[r²SCAN] CrMn2InN in Cmmm (remark: doubtful: the cell may not be fully relaxed): density of states within about 0.4 eV of the Fermi level = 0.569 states/eV per atom, largest spin moment on one atom = 3.350 μB
[GGA-PBEsol] Mg14ZnGa in P-6m2, neutral Zn antisite on the Mg site (ZnMg) (next to 1 Ga, 10 Mg and 1 Zn), 48 atoms per supercell: density of states within about 0.4 eV of the Fermi level = 0.376 states/eV per atom
[vdW-DF3-opt1] SrAu3Ge in C2/m, neutral missing Sr atom (VSr), 30 atoms per supercell (remark: doubtful: the average over energy may be far from the value at the Fermi level itself, and can even change the other way): density of states within about 0.4 eV of the Fermi level = 0.329 states/eV per atom
[HSE06+D3(BJ)] 4Hb-TaSe2 in P63/mmc, substitutional Cl on the Se site (ClSe) (site 1 of 2), on 1 of 24 sublattice sites: density of states within about 0.4 eV of the Fermi level = 0.450 states/eV per atom